Calculated properties

Compound & Space group & System & Method & Remark & Result & expt. \\
\hline
Pd6AuZn2 & Fmmm & (001) surface, 12.0 Å film & r²SCAN+SOC & - & work function Φ 4.91 eV & - \\
Mg12CSe11 & Cc, no. 9 & middle pair & DFT-r2SCAN & - & shortest C–C distance 5.861 Å & - \\
2H-ZnSe & - & Zn-site Ru, 1/18 substitution & DD-r²SCANH & doubtful & calculated width of the largest electronic gap close to EF 1.142 eV; calculated gap between the highest occupied and lowest unoccupied levels 1.142 eV & undoped ZnSe (wurtzite, P63mc): band gap 2.8 eV (0 K, direct) \\
Mg4Pd3 & R-3, no. 148 & - & DFT-r2SCAN & - & lattice parameter a 11.95 Å; c 5.551 Å & - \\
SrZn2F6 & C2/m, no. 12 & (010) surface plane, 8.0-Å-thick slab & DFT-HSE06 & - & surface energy 0.41 J/m^2 & - \\
W2Ir9Pt & P4/mmm, no. 123 & neutral vacant Pt site, pure-element reservoirs, 48-atom supercell & GAM & doubtful: it includes the strain energy of another functional's geometry & formation enthalpy 2.16 eV & - \\
cubic perovskite SrSiO3 & - & Si-site Cd, 1/8 substitution & DFT-PBEsol & doubtful: the moment doesn't fit the electron count, so bands are partly filled on this k-mesh & M_tot per cell 1.482 μB; largest local magnetic moment (spin contribution) 0.224 μB & - \\
HfPt3Se8 & P-3m1 & - & rev-vdW-DF2 & - & density of states N(E) averaged over approximately EF ± 0.4 eV 0.262 states/eV per atom & - \\
KPbF2Br & Cmcm, no. 63 & (110) surface plane, 10.8-Å-thick slab & DFT-PBEsol & - & ionisation energy 5.35 eV & - \\
InSb2O4Cl & P4/mmm, no. 123 & - & DFT-PBEsol & - & volume per atom 14.8 Å^3/atom & - \\
MnNi4Si6 & I-42m, no. 121 & - & DFT-r2SCAN & - & density ρ 5.187 g/cm³; average nearest-neighbor distance ⟨dNN⟩ 2.262 Å; lattice parameter a 5.989 Å; c 8.180 Å; mean nearest-neighbour (NN) distance of silicon for a coordination number of 4 2.300 Å & - \\
Ca3Gd4O9 & R3, no. 146 & Ca-site In (site 3 of 3), 1/6 substitution & DFT-HSE06 & - & calculated width of the largest electronic gap close to EF 2.006 eV; calculated gap between the highest occupied and lowest unoccupied levels 0.774 eV; largest local magnetic moment (spin contribution) 6.924 μB & - \\
PdGa4Al & I4/mcm & In substituting for Pd, 1 in 4 & r²SCAN+rVV10 & doubtful & density of states N(E) averaged over approximately EF ± 0.4 eV 0.270 states/eV per atom & - \\
chalcopyrite AgAlTe2 & - & Te-site Bi, 1/16 substitution & DFT-r2SCAN & - & M_tot per cell 1 μB; largest local magnetic moment (spin contribution) 0.257 μB & - \\
NbCrTe5 & P21/m, no. 11 & (010) surface plane, 9.3-Å-thick slab & HISS & doubtful: it includes the strain energy of another functional's geometry & surface energy 0.62 J/m^2 & - \\
PbBiO2F & P21/m, no. 11 & Pb-site Li, 1/6 substitution & DFT-PBEsol & - & lattice parameter a 6.493 Å; b 3.833 Å; c 7.664 Å; average distance from the dopant site to its 4 nearest neighbors 2.064 Å; change in average atomic volume -1.721 % & - \\
Hf3Zr3C2N4 & P3m1 & O substituting for C (next to 6 Zr), 1 in 6 & DFT-PBEsol & - & density of states N(E) averaged over approximately EF ± 0.4 eV 0.266 states/eV per atom & - \\
MgMnF4 & C2/c & (001) surface, 5.5 Å film & HISS & - & calculated bandgap 6.19 eV & - \\
Ru4Ir4Ni & I4/mmm, no. 139 & - & DFT-PBEsol & - & enthalpy of formation 0.00 eV per atom & - \\
Sc3Se2S & Immm, no. 71 & (001) surface plane, 5.7-Å-thick slab & DFT (LDA) & - & density of states N(E) averaged over approximately EF ± 0.2 eV 0.609 states/eV per atom & - \\
MnFe2Co8Ni & Cmm2, no. 35 & (010) surface plane, 15.7-Å-thick slab & PBEsol+DMFT & - & calculated bandgap 0.00 eV & - \\
Mn2FeGe & F-43m, no. 216 & - & PET-OMat-S (machine-learned potential) & - & enthalpy of formation -0.15 eV per atom & - \\
Au3Sn4 & C2/m & (100) surface, 11.3 Å film & DFT-PBEsol & - & density of states N(E) averaged over approximately EF ± 0.2 eV 0.396 states/eV per atom & - \\
Y3Se2S2 & C2/m, no. 12 & - & DFT-PBEsol & - & volume per atom 24.4 Å^3/atom & - \\
SrCa3Ge2 & Pmc21 & - & DFT-HSE06 & - & volume per atom 29.6 Å^3/atom & - \\
Ta2WV3C6 & C2/m & neutral Ta-on-V antisite (site 2 of 2), 24-atom cell, from the pure elements & DFT-HSE06 & doubtful: it includes the strain energy of another functional's geometry & formation enthalpy -0.52 eV & - \\
Ca2AsH & P4/nmm, no. 129 & (100) surface plane, 6.5-Å-thick slab & DFT (LDA) & - & calculated smallest valence-to-conduction band gap at the same k-point 1.317 eV & - \\
Cu2CoCrO4 & C2/m, no. 12 & - & DFT-HSE06 & - & calculated width of the largest electronic gap close to EF 2.616 eV; calculated gap between the highest occupied and lowest unoccupied levels 2.616 eV; largest local magnetic moment (spin contribution) 2.577 μB & - \\
SrIr2Ge2 & I4/mmm, no. 139 & - & DFT-r2SCAN & - & enthalpy of formation -0.72 eV per atom & - \\
In2GaAlTe4 & I-42m & (100) surface, 4.1 Å film & N12 & - & ionisation energy 4.86 eV & - \\
Ti2HgBr4 & C2/m & neutral Ti vacancy, 28-atom cell, from the pure elements & DFT-PBEsol & - & formation enthalpy 1.39 eV & - \\
MnFe7 & Cmmm, no. 65 & - & DFT-PBEsol & - & incompressibility 227 GPa & - \\